DFT results

| formula | space group | system | method | remark | result |
|---|---|---|---|---|---|
| wurtzite-structure GaN with 33.3% of its cation sites occupied by Yb | - | cell and ions relaxed to zero stress, single Ga32Yb16N48 SQS cell | r2SCAN+rVV10 | not checked against measurements | lattice constant a 3.370 angstrom; lattice constant c 5.265 angstrom |
| otherwise H-passivated (111) surface of Si | - | gain peak (mostly the symmetric Ge-H stretch of GeH3 bonded to Si) in the infrared difference spectrum (after less before, reacting groups only, field normal to the surface, 20 cm-1 line width) of the step GeH4(g) → GeH3* + H* (at two neighbouring top atoms (bare Si and bare Si)), lateral cell size 1.2 nm² | r2SCAN+rVV10 | not checked against measurements; this method's intensities are noisy on Si and Ge, and weak ones by twofold or more; the product may have lower forms | integrated absorption intensity A gained per cell, as for one IR line of equal height 31 km/mol |
| initially bare α-Al2O3(0001), after replacing 5.1 O per nm² by 2 Br each | - | reaction O(surface) + Br2(g) → 2 Br(surface) + 1/2 O2(g), 1.37 nm² cell | RPBE//r2SCAN+rVV10 | not checked against measurements; a rebuilt layer, which a real surface needn't reach | mean reaction energy between zero coverage and this coverage 0.88 eV |
| polar orthorhombic (Pca21) ZrO2 with Y on 6.25% of the cation sites and compensating vacancies on 1.56% of the O sites | - | stress-free, one quasi-random Zr30Y2O63 cell, single domain, axis 1 the long one and 3 along the polarization as counted from fluorite | r2SCAN meta-GGA | not checked against measurements | elastic stiffness constant C11 337 GPa; elastic stiffness constant C22 373 GPa; elastic stiffness constant C33 372 GPa; elastic stiffness constant C23 125 GPa; elastic stiffness constant C13 104 GPa; elastic stiffness constant C12 134 GPa |
| amorphous HfO2 film surface with an areal OH density of 6.7/nm² | - | reaction O-H* + Hf(NMe2)4 → O-Hf(NMe2)3* + HNMe2 (Hf(NMe2)4 = tetrakis(dimethylamido)hafnium) at a full inhibitor layer of butylamine (bound by BuNH2 + OH* → C4H10N* + H2O; 4.2 per nm²), less one molecule per cell,, lateral cell area: 1.19 nm² | optB88-vdW//r2SCAN+rVV10 | not checked against measurements; from a constrained structure, not a true saddle; one patch of a glass that a learned potential made; the top may be a constrained point on the way into the layer | ΔE_TS (vs. separated reactants) -0.62 eV; shift of the transition-state energy by the inhibitor, inhibited less uninhibited surface, each at its best site 1.39 eV |
| hydrogenated amorphous silicon nitride (SiN:H) with 20% H (modelled as Si44N62H26) | - | one HF molecule, at one cell's lowest site, centred 2 Å from the nearest atom of the undisturbed glass, closest contact H to N 1.57 Å, at rest | r2SCAN+rVV10 | the glass is a bond-switching model; for the intact gas, which may also react with the glass | harmonic vibrational frequency of the guest's highest mode with the glass atoms frozen 2600 cm^-1; 2nd highest harmonic eigenfrequency of the guest with the glass immobilised 1030 cm^-1; 3rd highest harmonic frequency of the guest (host atoms fixed) 970 cm^-1; 4th highest harmonic frequency of the guest (host atoms fixed) 250 cm^-1; 5th highest harmonic frequency of the guest (host atoms fixed) 170 cm^-1; 6th highest harmonic frequency of the guest (host atoms fixed) 90 cm^-1 |
| hydrogenated amorphous silicon-carbon alloy (a-SiC:H) with 42 at.% H (model composition Si40C44H60) | - | one Ar atom, at the transition state in the bottleneck of one simulation cell, centered 1.6 Å from the nearest atom of the unperturbed glass, shortest contact Ar···H 2.02 Å | r2SCAN+rVV10 | the glass is a bond-switching model | harmonic vibrational frequency of the guest's highest mode with the glass atoms frozen 260 cm^-1; 2nd highest harmonic eigenfrequency of the guest with the glass immobilised 150 cm^-1 |
| germanium (space group Fd-3m) substitutionally doped with arsenic to 8.1×10²⁰ atoms/cm³ (1.85 atomic percent) | - | periodic arrangement of neutral dopant atoms, undoped bulk r2SCAN cell dimensions, without spin-orbit coupling, E_CBM evaluated at L | LAK on r2SCAN geometries | not checked against measurements | energy of the lowest split conduction-band-edge level in the doped crystal relative to the undoped edge -0.132 eV; spectral weight of the lowest sublevel of the split CBM 90 %; ΔE_C on doping, 2nd-lowest sublevel of the split edge 0.448 eV; spectral weight of the second-lowest level of the split conduction band edge 9 % |
| aqueous conversion of [Sb(C2H4NO2)(OH)2(H2O)] (roughly square pyramidal, singlet, ligand bound by 1 amine N and 1 carboxyl O) to [Sb(C2H4NO2)(OH)2] (seesaw, singlet, ligand bound by 1 amine N and 1 carboxyl O) | - | balanced by liquid water; ligand, in any protonation state: glycinate | r2SCAN-D4/SMD//B3LYP-D4 with no outer waters | not checked against measurements | ΔG° at 25 °C -9.4 kJ/mol |
| polar Pca2₁ phase of HfO2 with 25 cat.% Ce | - | zero stress, one Hf24Ce8O64 SQS supercell, coherent switching, oxygen moving across the cation planes, Pbcm pathway | r2SCAN meta-GGA | not checked against measurements | energy barrier for polarization reversal 161.3 meV per formula unit; total energy change on polarization reversal with the dopant configuration frozen 1.3 meV per formula unit; P_s = ΔP/2 along the c axis 76.5 μC cm⁻² |
| aqueous cleavage of the In-O bond of In(OH)2(H2O)-OZn(OH)(H2O)2 (a cluster model of an oxide of In, Ga, Zn or Sn, such as IGZO or ITO) by OH⁻ | - | reactants plus 3 explicit H2O, etchant conc. 1 M, hydrolysis route | LC-ωPBE-D3(BJ)/SMD//B3LYP-D4 | this method missed its lab check; includes the metal's uptake of water; the metal may hold too few waters; forms with a further bridge, which can be much lower, were left out | G_rel of the reactant complex (RC) at 25 °C, with the infinitely separated reactants set to zero -28.2 kJ/mol; ΔG(separated reactants → TS) at 25 °C for In–O rupture 8.6 kJ/mol; ΔG of the product complex vs. separated reactants (25 °C) -14.2 kJ/mol |
| CC(O)O(ads) → CO2(ads) + C(ads) on Ir(211) | - | - | harmonic transition-state theory on RPBE//rev-vdW-DF2 | - | log10 of the forward rate constant in s⁻¹ at 200 °C 4.6; log10 of the forward rate constant in s⁻¹ at 300 °C 6.3; log10 of the forward rate constant in s⁻¹ at 400 °C 7.5; common logarithm of the rate constant of the back reaction in s⁻¹ per site, at 300 °C and unit coverages 2.7 |
| adsorbate-free W(110) | - | adsorbed product of the step HfCl4 → HfCl3* + Cl*, areal coverage of 0.88 per square nanometer | r2SCAN on r2SCAN+rVV10 geometries | the product may have lower forms | work function with the adsorbate present 4.84 eV |
| unsupported 8-cation-layer Hf0.5Zr0.5O2 (101) slab cleaved from the centrosymmetric orthorhombic Pbcn phase | - | bare slab with cations ordered in alternating Hf and Zr planes, Miller indices for a 4.9 × 5.7 × 5.2 Å cell | one-shot HSE06 on r2SCAN+rVV10 orbitals and geometries | not checked against measurements; it may have no barrier to the lower form; only metastable; the k-mesh can miss a band edge | E_EA from the bulk CB edge on the high-vacuum-level side of the film 1.63 eV; electron affinity from the bulk CBM at the surface with the lower vacuum level 0.71 eV |
| free pair of neutral hydrogen and fluorine atoms | - | energetically lowest electronic state obtained | scalar-relativistic r2SCAN | - | HOMO level at 0.25 Å separation -12.10 eV; HOMO level at 0.3 Å separation -11.89 eV; HOMO level at 0.35 Å separation -11.72 eV; HOMO level at 0.4 Å separation -11.56 eV; HOMO level at 0.45 Å separation -11.41 eV; HOMO level at 0.5 Å separation -11.26 eV |
| FSG (SiOF) with 7 at.% F (modeled as Si36F8O68) | - | reaction Si-F + H2O → Si-OH + HF of one molecule with one Si-F bond, one 1.58 Å bond chosen for a low-energy saddle point, first coordination shell 1 F + 3 O around the attacked Si and 1 Si around the leaving F | transition-state theory on r2SCAN+rVV10 | not checked against measurements; the glass is a bond-switching model; may be several orders of magnitude too high; no tunnelling or back reaction | common logarithm of the rate constant in s⁻¹ at T = 25 °C, given a molecule neighboring the bond 7.7; log10 per-bond rate (s⁻¹, equilibrated with 1 bar of gas, 25 °C) -6.0 |
| vapor-phase AuCl(C2H4) splitting into neutral AuCl and C2H4 fragments | - | - | B2GP-PLYP-D3(BJ)//ωB97X-D3(BJ) | not checked against measurements | bond cleavage energy at 0 K 2.19 eV |
| α-cristobalite SiO2(101) with 4.9 single silanols per nm² | - | band of the umbrella of SiH3 bonded to O (mixed with the Si-O stretch of O bonded to Hf and Si; antisymmetric Hf-O stretch of O bonded to Hf and Si; the higher in wavenumber of 2 such; one mode per cell) at the reacting site after the step Hf-O-H* + SiH3(NiPr2) → Hf-O-SiH3* + HNiPr2 (earlier: HfCl4 binds at O-H and loses Cl as HCl, then H2O replaces the grafted group's Cl with OH, releasing HCl (three times)), 1.6 nm² cell | DFT (PBEsol) | such values missed their lab check in r2SCAN+rVV10; the product may have lower forms | harmonic frequency 1002 cm^-1 |
| a-InGaZnO4 model prepared by cooling at 270 K/ps | - | Ga atom (neighbours O at 1.83, 1.87, 1.89 and 1.91 Å; nearest metal In at 2.79 Å; 3.52 Å from the defect) at interstitial H (charge +1; as a hydroxyl; nearest metals In at 2.7 Å, Zn at 2.8 Å, In at 2.8 Å, In at 3.1 Å and In at 3.1 Å) | r2SCAN meta-GGA | not checked against measurements; a learned potential made the glass; includes a lasting rearrangement of the glass; without the cell's charged background, about 0.2 eV higher per unit of positive charge; with the core hole its sign may differ | Ga 1s binding energy shift without final-state effects, relative to the Ga average in the defect-free film 0.62 eV; Ga 1s binding energy shift in the initial-state approximation, relative to the same atom without the defect 0.55 eV |
| bare Co(0001) | - | MoO2Cl2 adsorbed on a full inhibitor layer of aniline (bound by aniline → C6H6N* + ½ H2; 2.0 per nm²), less one molecule per cell,, 1.47 nm² cell | optB88-vdW//r2SCAN+rVV10 | not checked against measurements | E_ads of the molecule (negative = bound) -2.71 eV |
| TiCuGe | Pnma | r2SCAN-optimized geometry with lattice parameters b < a < c | LAK | - | G/A (ballistic) across (001) 0.322 ×10¹⁵ S/m²; G/A (ballistic) across (100) 0.470 ×10¹⁵ S/m²; G/A (ballistic) across (010) 0.343 ×10¹⁵ S/m²; G/A (ballistic) across (110) 0.369 ×10¹⁵ S/m²; G/A (ballistic) across (101) 0.437 ×10¹⁵ S/m²; G/A (ballistic) across (011) 0.339 ×10¹⁵ S/m² |
| Cu substituted at the Ta position in non-crystalline Ta50C25N25 | - | averaged over sites | r2SCAN meta-GGA | not checked against measurements; a learned potential made the glass; some hops differ from the host atom's; only 2 sites gave a value; sites were chosen for an easy hop of the host's atom | energy gained on bringing a Ta vacancy from far away to a neighbouring site 0.06 eV |
| aqueous conversion of [Sr(C2H4O7P2)(H2O)5]²⁻ (distorted square antiprismatic, singlet, ligand bound by 1 alcohol OH and 2 phosphoryl O, protonated at coordinated alcohol O) to [Sr(C2H5O7P2)(OH)(H2O)6]²⁻ (square antiprismatic, singlet, ligand bound by 1 phosphoryl O, protonated at alcohol O and phosphoryl O) | - | balanced by liquid water; ligand, in any protonation state: 1-hydroxyethane-1,1-diphosphonate | ωB97M-V/SMD//B3LYP-D4 with no outer waters | not checked against measurements | ΔG° at 25 °C 46.7 kJ/mol |
| gas-phase dissociation W(O)Me⁻ → WO⁻ + CH3 | - | - | ωB97M-V//ωB97X-D3(BJ) | not checked against measurements | reaction energy for dissociation at 0 K 3.08 eV |